DFT results

* amorphous-phase TiSi$_2$O$_6$, one He atom, at one cell's bottleneck, in a ring of 3 Ti, 3 Si and 6 O atoms, centred 2.24 Å from the nearest atom of the undisturbed glass, closest contact He to O 2.38 Å: PBE0-D3(BJ) on r²SCAN+rVV10 geometries (remark: not checked against measurements; a learned potential made the glass) barrier to permeation (highest point of the easiest path through the glass, relative to the free gas) 0.26 eV, barrier to diffusion (highest point of the easiest path through the glass, relative to the lowest site) 0.33 eV